We ran transition-state theory on r2SCAN+rVV10 on the reaction Si-H + HCl → Si-Cl + H2 of one molecule with one Si-H bond in Si36N22C28H54 model of a-SiCN:H at 39 at% H (for a single site chosen for its low-energy transition state, bond length 1.5 Å, the Si under attack bound to 1 H, 2 N and 1 C and the departing H to 1 Si) (remark: not checked against measurements; the glass is a bond-switching model; no tunnelling or back reaction) and found that its log10 of the prefactor in s⁻¹ (including the zero-point term, 900 °C) is 13.9.